Computed values

amorphous SiO2 bearing 4.1 OH groups per square nanometer, Si atom (in C5H15N2Si; bonded to 2 N and C, and to O of the surface) of the adsorbed product of the step O-H* + SiMe2(NMe2)2 → O-SiMe(NMe2)2* + CH4, surface concentration Γ = 0.69 nm⁻² by r2SCAN ΔSCF on r2SCAN+rVV10 geometries (remark: not checked against measurements; one small patch, and a learned potential made the glass; the surface is metastable, as it has a lower form; the product may have lower forms) => Si 2p3/2 core-level shift relative to Si bonded to 2 N and 2 C in gas-phase SiMe2(NMe2)2 1.11 eV, initial-state part of the Si 2p3/2 shift (relative to Si bonded to 2 N and 2 C in gaseous SiMe2(NMe2)2) 1.59 eV, final-state (screening) part of the Si 2p3/2 shift (relative to Si bonded to 2 N and 2 C in gaseous SiMe2(NMe2)2) -0.48 eV